r2SCAN+rVV10 run on Mo(110) with its terrace covered by 0.9 F per nm², etch step *MoF3 + *F → MoF4(g) (the Mo is an adatom, and takes F from the terrace), 1.12 nm² cell (remark: not checked against measurements; the open-shell product is less sure) finished: energy of reaction with the products at infinite separation = 4.20 eV
r2SCAN+rVV10 run on clean Ru(0001), reaction HfCl4 → HfCl3* + Cl* at a full inhibitor layer of C6H6 (bound by C6H6 → C6H6*; 2.5 per nm²), less one molecule per cell,, 1.57 nm² cell (remark: not checked against measurements; the inhibitors move aside, over an unknown barrier) finished: reaction energy to the adsorbed products, relative to the separated reactants = -2.34 eV
optB88-vdW//rev-vdW-DF2 run on surface reaction Rh(hfac)(CO)2(ads) → Rh(CO)2(ads) + hfac(ads) on Rh(111), hfac: hexafluoroacetylacetonate (remark: this method puts whole depositions too far uphill) finished: reaction energy with each species adsorbed separately = 0.23 eV
optB88-vdW//rev-vdW-DF2 run on SiHF3* → SiHF2* + F* on W(110) (remark: not checked against measurements) finished: reaction energy with each species adsorbed separately = -1.09 eV
HSE06-D3(BJ)//r2SCAN+rVV10 run on bare GaSb(110) surface, reaction N (adatom) + Sb (top layer) → N (top layer) + Sb (adatom) (an adatom's exchange into the top layer), 1.58 nm² cell (remark: not checked against measurements; other bonds change too) finished: reaction energy = 0.37 eV
RPBE//rev-vdW-DF2 run on *TiBr3 → *TiBr2 + *Br on the N/Ti-terminated TiN(100) facet (remark: this method puts whole depositions too far uphill) finished: reaction energy with each species adsorbed separately = 0.34 eV
rev-vdW-DF2//r2SCAN+rVV10 run on hydroxylated In2O3 (bixbyite) (111), 3.4 bridging OH/nm^2, reaction O-H* + O-ZnEt* → (O)2Zn* + C2H6 (later ligand exchange; following O-H* + ZnEt2 → O-ZnEt* + C2H6; the grafted Zn is bonded to one O and one OH of the surface), 1.78 nm² cell (remark: not checked against measurements; may be largely strain) finished: E_rxn to fully separated products = 1.22 eV, reaction energy to the adsorbed products, before desorption = 1.03 eV, ΔE_des of the gaseous product = 0.19 eV
r2SCAN+rVV10//rev-vdW-DF2 run on *AlH2F → *AlHF + *H on the Al/Ir-terminated IrAl(110) facet (remark: this method puts whole depositions too far uphill; a bond is so stretched that an adsorbate may be little more than its pieces) finished: reaction energy with each species adsorbed separately = -0.21 eV
rev-vdW-DF2 run on *SiH2F2 → *SiHF2 + *H on the Ni/Si-terminated NiSi(111) facet (remark: not checked against measurements) finished: reaction energy with each species adsorbed separately = -1.14 eV
rev-vdW-DF2//r2SCAN+rVV10 run on clean Cu(111), reaction Ru(EtCp)2 → C14H17Ru* + H* (by C-H scission; Ru(EtCp)2 = bis(ethylcyclopentadienyl)ruthenium) at a full inhibitor layer of butanethiol (bound by BuSH → C4H9S* + ½ H2; 6.1 per nm²), less one molecule per cell,, 1.48 nm² cell (remark: not checked against measurements) finished: reaction energy to the adsorbed products, relative to the separated reactants = 1.38 eV
r2SCAN+rVV10//rev-vdW-DF2 run on reaction NH* + O* → OH* + N* on Si-terminated hexagonal MoSi2(10-11) (remark: not checked against measurements) finished: reaction energy with each species adsorbed separately = 0.89 eV
RPBE//rev-vdW-DF2 run on the reaction C2H6* → 2 CH3* on Ni-terminated δ-Ni2Si(100) (axes b < a < c) (remark: not checked against measurements) finished: reaction energy with each species adsorbed separately = 0.56 eV